Computed values

When a Ga atom (bonded to 4 O at 1.86 to 1.93 Å) in amorphous InGaZnO4 of low density (5.24 g/cm³) (defect-free, quenched sample 5) is calculated with LAK on r²SCAN geometries (remark: such values missed their lab check; a learned potential made the glass), the quadrupole coupling C_Q of ⁷¹Ga is 22.5 MHz.
When a Ga atom (bonded to 5 O; 3.72 Å from the defect) at interstitial H (charge -1; as a hydroxyl; nearest metals Ga at 2.4 Å, Ga at 2.6 Å, Ga at 2.7 Å, Ga at 2.8 Å and Ga at 2.9 Å) in amorphous Ga₂O₃ is calculated with r2SCAN (remark: such values missed their lab check; a learned potential made the glass; metals trap two of the electrons, and in HSE06 such forms are almost never as stable as charge +1; includes a lasting rearrangement of the glass), the quadrupole coupling C_Q of ⁷¹Ga is 8.9 MHz and the field-gradient asymmetry η is 0.72.